amorphous HfO$_{2}$ with 6.7 F atoms/nm², surface Hf atom (bonded to 5 F and 2 O; 1.7 Å below the adsorbate-free surface's top heavy atom) beside reacted XeF2 (split into Xe (with no bond to the surface) and 2 × F (on Hf)), at a coverage of 0.84/nm² by PBEsol ΔSCF on r2SCAN+rVV10 geometries (remark: its lab check passed, but had no case like this; one small patch, and a learned potential made the glass; the surface is metastable, as it has a lower form; other products may be lower; less sure for a transition metal in a compound) -> core-level Hf 4f7/2 binding-energy shift (relative to the substrate's own line) 1.98 eV